DFT results

Calculations on a Si atom (bonded to 1 F at 1.66 Å, 1 N at 1.73 Å and 2 Si at 2.33 to 2.37 Å; bonded to the added F; 1.3 Å into the Si from the interface) at a regular Si-Si bond with added 2 F (charge 0; 1.3 Å into the Si from the interface) in a stack of SiO₂/Si(001) structure after nitridation with HSE06 ΔSCF (remark: atoms' shifts narrowly missed their lab check; one small model of the interface; the frozen core made Si's shifts 12% too large in test molecules) yield a core-level Si 2p binding-energy shift (relative to the mean line inside the Si without the defect) of 1.89 eV.